{"compound": "Bi2SnTe4", "space_group": "R-3m", "method": "vdW-DF-cx", "D_calc [g cm⁻³]": 7.48, "energy above the convex hull of competing phases [meV atom⁻¹]": 0, "measured": "density 7.49 g/cm³ (trigonal, calculated from lattice parameters)"}
{"compound": "Na2SnS3", "space_group": "Cmc21", "method": "r2SCAN", "a-axis lattice thermal conductivity at 300 K (r2SCAN, phonon BTE) [W m-1 K-1]": 1.22, "b-axis κ_l at T = 300 K obtained by solving the BTE with the r²SCAN functional [W m-1 K-1]": 1.19, "r2SCAN BTE lattice thermal conductivity along c at 300 K [W m-1 K-1]": 1.32, "cutoff MFP giving half of the total lattice thermal conductivity at 300 K by the BTE with the r2SCAN meta-GGA [nm]": 14.6, "isotropic average of the lattice thermal conductivity tensor at 300 K without isotopic disorder (phonon Boltzmann equation, r2SCAN meta-GGA) [W m-1 K-1]": 1.25, "four-phonon (4ph) share of scattering among the phonons responsible for heat transport at 300 K from the Peierls–Boltzmann equation in r2SCAN [%]": 16.6}
{"compound": "Ba3In2O6 (100) surface", "space_group": "I4/mmm", "method": "r2SCAN+rVV10", "surface formation energy [J m⁻²]": 0.98}
{"compound": "InAlTe2", "space_group": "I4/mcm", "method": "r2SCAN+rVV10", "volume per atom [Å^3/atom]": 30.3}
{"compound": "ordered BeSiAs0.5P1.5", "space_group": "C2", "method": "a model fitted to full electron-phonon transport (PBEsol, on bands fitted to HSE06's)", "highest direction-averaged electron power factor (PF), modelled by a fit to full matrix elements [μW/(cm K²)]": 20}
{"compound": "stannite silver zinc tin sulfide", "method": "phonons at Γ and the response to a field (r2SCAN)", "ε_s (AMSET input)": 9.8, "effective polar phonon energy [meV]": 34}
{"compound": "La3YO6", "space_group": "R-3", "method": "PBE0", "high-frequency dielectric constant": 3.69, "frequency of the lowest-lying optic mode at the zone centre [cm⁻¹]": 77, "highest Γ-point phonon frequency including LO–TO splitting [cm⁻¹]": 574}
{"compound": "Zn4Al2O7", "space_group": "P63/mmc", "method": "HSE06", "calculated lowest direct bandgap [eV]": 3.31}
{"compound": "InGa3O6", "space_group": "Cm", "method": "r2SCAN", "elastic shear modulus [GPa]": 56, "elastic modulus [GPa]": 141}
{"compound": "PbB2Se4", "space_group": "Pmna", "method": "HSE06", "magnetization M [Bohr magnetons per atom]": 0.00}
{"compound": "CuAl3P2Se2", "space_group": "P-4m2", "method": "DD-RSH-CAM with spin-orbit coupling", "calculated band gap [eV]": 2.39}
{"compound": "Sc2Ti2O7", "space_group": "Fd-3m", "method": "r2SCAN+rVV10", "D_calc [g cm⁻³]": 4.23, "energy above the convex hull of competing phases [meV atom⁻¹]": 76, "cohesive energy [eV per atom]": 7.02}
{"compound": "Ba3Sb2O6", "space_group": "P-1", "method": "r2SCAN", "elastic shear modulus [GPa]": 20, "elastic modulus [GPa]": 53}
{"compound": "Mn2Pd5Sn (001) surface", "space_group": "Pbam", "method": "r2SCAN+rVV10", "surface formation energy [J m⁻²]": 1.81}
{"compound": "Aurivillius-phase calcium bismuth tantalate", "space_group": "Cmc21", "method": "G0W0 with spin-orbit coupling", "calculated band gap [eV]": 4.64}
{"compound": "Mg3MoN4", "space_group": "Pmn21", "method": "r2SCAN with the gap of HSE06, with independent particles", "film k at 193 nm": 1.15, "thin-film refractive index (n) at λ = 193 nm": 2.72}
{"compound": "HfTi4N (111) surface", "space_group": "C2/c", "method": "PBEsol", "surface formation energy [J m⁻²]": 2.26}
{"compound": "BaCd4Ge2 (301) surface", "space_group": "P42/mnm", "method": "r2SCAN", "WF [eV]": 3.35}
{"compound": "YAu2Zn9", "space_group": "I41/amd", "method": "Meep, on r2SCAN", "photomask dense-line image contrast [%]": 94.0, "mask ΔBF between two pitches [nm]": 17.5}
{"compound": "Ba2PdIn3", "space_group": "Cm", "method": "r2SCAN", "elastic shear modulus [GPa]": 14, "elastic modulus [GPa]": 37}
{"compound": "Gd3GaS6", "space_group": "Cmc21", "method": "r2SCAN, for one domain at 0 K", "magnitude of the longitudinal piezoelectric coefficient d_33 along c [pC/N]": 1.4}
{"compound": "Zn2TiON2", "space_group": "Cmc21", "system": "temperature: 300", "method": "Boltzmann equation in the hybrid HSE06", "average lattice thermal conductivity at 300 K from the Boltzmann transport equation (HSE06) [W m-1 K-1]": 28.51, "phonon thermal conductivity κ_ph at 300 K in the direction of poorest heat conduction, calculated with HSE06 [W m-1 K-1]": 21.64, "lattice thermal conductivity anisotropy κ_max/κ_min at 300 K (HSE06)": 1.57, "average frequency-normalised phonon broadening at 300 K at the HSE06 level [%]": 1.0, "HSE06 BTE fraction of phonon thermal conductivity arising from intermode tunneling at 300 K [%]": 0.81}
{"compound": "Zr8C3O2", "space_group": "C2/m", "method": "anisotropic Eliashberg theory in r2SCAN", "anisotropic Eliashberg T_c (r2SCAN) [K]": 2.2}
{"compound": "Cs4FeMo3O12", "space_group": "Cc", "method": "r2SCAN+U", "elastic shear modulus [GPa]": 10, "elastic modulus [GPa]": 28}